Computed values

VO2 in I4/m, (100) surface, 5.0 Å film
functional: LDA
remark: doubtful: it includes the strain energy of another functional's geometry
surface energy γ: 0.75 J/m²

Pd5Ni in C2/m
functional: PBEsol
net magnetic moment μ: 0.43 μ_B/atom

TaCo4Ga3 in I4/mmm, (100) surface, 8.2 Å film
functional: HISS
calculated band gap: 0.00 eV

Li5IrO4 in C2/m, no. 12, neutral interstitial H, 30-atom cell, from the pure elements
functional: MACE-MPA-0 (machine-learned potential)
formation energy: -0.26 eV

NbSn (001) in Cmcm, no. 63, 17.7 Å film
functional: r2SCAN
electronic density of states near the Fermi level (within about 0.2 eV): 0.496 states/eV per atom

K2AcBiSe4 in P2/m, neutral Cu interstitial, 32-atom cell, from the pure elements
functional: TM
remark: doubtful: it includes the strain energy of another functional's geometry
formation energy: 1.45 eV

AgSbS2 in Pnma, no. 62
functional: r2SCAN+SOC
CBM effective mass: 0.39 m_0

Ca2PdAu3In2 in P3m1
functional: PBEsol
electronic density of states near the Fermi level (within about 0.4 eV): 0.433 states/eV per atom

Y6LuGaO in F-43m, no. 216
functional: r2SCAN
E_form: -0.77 eV atom⁻¹

SrMg2Y in P4/mmm, no. 123, neutral Sr vacancy, 32-atom cell
functional: HSE06
electronic density of states near the Fermi level (within about 0.4 eV): 0.782 states/eV per atom

BaCoSi2 in Pmmn
functional: PBEsol
volume: 19.6 Å³ per atom

LaRuNiGa2 in P4/nmm, neutral Ga vacancy (4-fold site), 30-atom cell, from the pure elements
functional: optB88-vdW
remark: doubtful: it includes the strain energy of another functional's geometry
formation energy: 1.60 eV

Ti3Ir2Si3 in Cmcm, no. 63, neutral Ti vacancy (10-fold site), 48-atom cell, from the pure elements
functional: BEEF-vdW
remark: doubtful: it includes the strain energy of another functional's geometry
formation energy: 3.14 eV

MoRuAl in I4mm, no. 107, Zn substituting for Al, 1 in 9
functional: PBEsol
electronic density of states near the Fermi level (within about 0.4 eV): 0.526 states/eV per atom

TlAt in Fm-3m, no. 225
functional: PBEsol
calculated band gap: 1.27 eV

TiIrAl2 in I-4m2, (100) surface, 9.7 Å film
functional: HSE06
remark: doubtful: it includes the strain energy of another functional's geometry
surface energy γ: 1.99 J/m²

TbScGe (100) in I4/mmm, no. 139, 8.4 Å film
functional: SevenNet-l3i5 (machine-learned potential)
surface energy γ: 0.88 J/m²

BaPdP (11-20) in P-6m2, no. 187, 10.4 Å film
functional: r2SCAN+SOC
workfunction: 3.08 eV

Cs2K2CdP2 in R-3m, no. 166, neutral K-on-Cs antisite, 49-atom cell, from the pure elements
functional: PBEsol
formation energy: 0.08 eV

In2ScAgPd2 in I4mm
functional: OFR2
remark: doubtful: it includes the strain energy of another functional's geometry
alloy formation enthalpy from the P4/mmm parent compounds In2ScPd3 and In2ScAg3: -6.352 meV atom⁻¹

ZrTa2NbN4 (11-20) in P-6m2, no. 187, 7.5 Å film
functional: HSE06
remark: doubtful: it includes the strain energy of another functional's geometry
surface energy γ: 2.70 J/m²

Ca3Al2P4 in C2/c
functional: optB88-vdW
calculated largest spacing between adjacent energy levels near the Fermi level: 1.303 eV
calculated E_LUMO − E_HOMO: 1.303 eV

Cs3Bi2Br9 perovskite, Cl substituting for Br (next to 1 Bi), 1 in 18
functional: HSE06
remark: doubtful: it includes the strain energy of another functional's geometry
energy of substitution: -0.27 eV

La2PdO2 in I4/mmm, (100) surface, 7.9 Å film
functional: PBEsol
electron affinity χ: 2.48 eV

Y2ScIn3Se6 (010) in C2/m, no. 12, 18.0 Å film
functional: HSE06
electron affinity χ: 2.78 eV

Cs2PdHgBr6 in I4/mmm, no. 139, Cl substituting for Br (next to 1 Pd), 1 in 24
functional: PBEsol
energy of substitution: -0.18 eV

La3Rh7Au2 in C2/m, no. 12, neutral Au vacancy, 36-atom cell, from the pure elements
functional: HSE06
remark: doubtful: it includes the strain energy of another functional's geometry
formation energy: 1.38 eV

Cd2SSe in I212121, I substituting for S (site 1 of 2), 1 in 8
functional: r2SCAN
a-axis length: 6.086 Å
unit cell dimension b: 6.072 Å
c-axis lattice parameter: 24.29 Å
⟨d_NN⟩ (dopant site, 4-fold coordination): 3.008 Å
volume change per atom: 3.687 %

CsAlSe2 in C2/c, (001) surface, 16.6 Å film
functional: MACE-MPA-0 (machine-learned potential)
surface energy γ: 0.39 J/m²

Sc2Sb2STe5, freestanding sheet
functional: HSE06
remark: doubtful
E_vac − E_VBM: 5.46 eV

InYZn in P-62m, no. 189
functional: r2SCAN
electronic density of states near the Fermi level (within about 0.4 eV): 0.388 states/eV per atom

Co2PdNi5 in R3m, no. 160
functional: EAM (force field)
isotropic shear modulus μ (Hill approximation): 68.77 GPa
E_Hill: 182.2 GPa
elastic stiffness coefficient c11: 287.9 GPa
elastic stiffness coefficient c12: 126.7 GPa
elastic stiffness coefficient c13: 105.6 GPa
elastic stiffness coefficient c33: 309.9 GPa